DFT results

Task: estimate the HSE06 result for CsO2Cl [Cmcm] (+3% biaxial strain in the (100) plane).
Answer: volume 25.0 Å³/atom

Q: What does PET-OMAD-S (machine-learned potential) give for CsKNa$_2$Zn$_4$P$_4$ [I4mm, tetragonal]?
A: The volume is 22.5 Å³/atom.

Task: estimate the HSE06 result for Ta$_3$NbO$_{10}$ [Cm, monoclinic].
Answer: computed smallest direct gap 3.363 eV

Task: estimate the PET-MAD-S 1.6+D3(BJ) (machine-learned potential) result for β-InSe [P6$_3$/mmc, hexagonal] (+1% strain applied along the [0001] axis).
Answer: volume 29.7 Å³/atom

Task: estimate the MACE-MPA-0+D3(BJ) (machine-learned potential) result for AuCl$_3$ [P2$_1$/c, monoclinic] (+3% biaxial strain in (001), no Poisson relaxation).
Answer: energy relative to the unstrained cell 3.842 meV/atom and mean in-plane stress, positive in tension 0.660 GPa

Q: What does HSE06 give for Sn2Pt2S3Se5 [Pm]?
A: The onset of strong absorption (10 per μm) is 1.957 eV, the reflectance at 589 nm is 42.42 %, the refractive index at 589 nm is 4.589, the extinction coefficient at 589 nm is 0.801, the refractive index at 193 nm is 2.411 and the extinction coefficient at 193 nm is 1.857.

Q: What does PBEsol+DMFT give for Hf$_3$FeIr$_2$ [P4/mmm, tetragonal] (under biaxial strain of +2.4% in the (001) plane)?
A: The computed band gap is 0.00 eV.

Q: What does r2SCAN give for V5Al4 [I4/mmm] (-0.5% biaxial strain in the (110) plane)?
A: The volume is 14.0 Å³/atom.

Task: estimate the LDA result for Ru$_3$GaGe$_2$ [P6$_3$/mmc, hexagonal] (remark: doubtful: it includes the strain energy of another functional's geometry).
Answer: formation energy 0.03 eV/atom

Q: What does HSE06+BSE give for In2Si2O7 [Fd-3m]?
A: The refractive index at 589 nm with excitons is 1.948.

Q: What does r2SCAN give for Li2InAlS2TeSe [P1] (remark: doubtful)?
A: The hole mass (harmonic mean over directions) is 1.705 m_e.

Task: estimate the PBEsol result for MnPb$_4$ [Fmmm, orthorhombic] (under biaxial strain of -2% in the (001) plane) (remark: not the ground state; doubtful: the average over energy may be far from the value at the Fermi level itself, and can even change the other way).
Answer: density of states within about 0.4 eV of the Fermi level 0.642 states/eV per atom

Q: What does PBEsol give for TiVMoGa$_4$ [I-4m2, tetragonal]?
A: The volume is 15.0 Å³/atom.

Q: What does PBEsol give for Sr$_2$Cu$_2$SnGe$_3$ [Amm2, orthorhombic]?
A: The density of states within about 0.2 eV of the Fermi level is 0.346 states/eV per atom, the shear modulus (Hill average) is 34.75 GPa, the Young's modulus (Hill average) is 88.24 GPa, the Poisson's ratio (Hill average) is 0.270, the longitudinal speed of sound in a polycrystal is 4.207 km/s and the transverse speed of sound in a polycrystal is 2.363 km/s.

Q: What does HSE06+D3 give for LuInCl$_6$ [C2/c, monoclinic]?
A: The lattice constant a is 12.47 Å, the lattice constant b is 11.43 Å, the lattice constant c is 6.586 Å, the density is 3.616 g/cm³, the mean distance to the nearest neighbour is 2.552 Å and the β of the conventional cell is 100.3 °.

Q: What does PBEsol give for Ag$_5$Li$_3$ [P4/mmm, tetragonal]?
A: The volume is 17.0 Å³/atom.

Task: estimate the AM05 result for Cd2WMoN4 [P-6m2].
Answer: density of states within about 0.2 eV of the Fermi level 0.130 states/eV per atom

Q: What does HSE06 give for HfTiAsP [P6$_3$mc, hexagonal]?
A: The bulk modulus is 144 GPa.

Task: estimate the HSE06 result for FeCoB$_2$ [P2$_1$/m, monoclinic] (P21/m chemical order, 40% hetero-pairs).
Answer: computed band gap 0.00 eV

Task: estimate the rev-vdW-DF2 result for NbMo$_2$PtTe$_8$ [P2/m, monoclinic].
Answer: mean distance from the Nb site to its 6 nearest neighbours 2.787 Å

Q: What does PET-OMat-S (machine-learned potential) give for RhCo$_5$ [P-62m, hexagonal]?
A: The shear modulus (Hill average) is 88.15 GPa, the Young's modulus (Hill average) is 220.4 GPa, the elastic constant C11 is 269.1 GPa, the elastic constant C12 is 98.45 GPa, the elastic constant C13 is 72.81 GPa and the elastic constant C33 is 296.5 GPa.

Task: estimate the PBEsol result for Y2NiSnO6 [P4/mmm].
Answer: formation energy -2.14 eV/atom

Task: estimate the PET-OMat-S (machine-learned potential) result for LaZr$_2$Pd$_2$ [I4/mmm, tetragonal] (remark: without LO-TO splitting).
Answer: highest zone-center phonon frequency 199 cm-1

Q: What does PET-OMat-S+D3(BJ) (machine-learned potential) give for GaAlBAs$_2$P [P1, triclinic] (P1 chemical order, 50% hetero-pairs)?
A: The volume is 18.6 Å³/atom.

Q: What does PBEsol give for Sr2FePtO6 [R-3] (remark: doubtful)?
A: The volume is 11.7 Å³/atom.

Q: What does PBEsol give for Sr$_4$As$_2$ClBr [P-1, triclinic] (P-1-ordered) (remark: doubtful: it relaxed to a cell whose proportions differ from the given one's by over 8%)?
A: The mean electron effective mass is 0.41 m_e.

Q: What does evGW0@r2SCAN give for ScGe$_2$BiTe$_5$ [P3m1, trigonal] (-3% biaxial strain in (0001), no Poisson relaxation)?
A: The computed band gap is 0.76 eV.

Task: estimate the LDA result for Mn3PtN [P-4m2].
Answer: formation energy -0.44 eV/atom

Q: What does RPA@r2SCAN give for V$_2$Ru [P-3m1, trigonal] (remark: doubtful: it includes the strain energy of another functional's geometry)?
A: The formation energy is -0.23 eV/atom.

Q: What does PBEsol give for CuAuNiSn2 [P3m1]?
A: The bulk modulus is 117 GPa.

Q: What does LDA give for SbGaO$_3$ [P4mm, tetragonal]?
A: The mean electron effective mass is 0.35 m_e.

Task: estimate the HSEsol result for Ni$_5$Cu$_2$ [Immm, orthorhombic].
Answer: density of states within about 0.2 eV of the Fermi level 0.246 states/eV per atom, spin polarisation near the Fermi level -19.35 % and largest spin moment on one atom 0.957 μB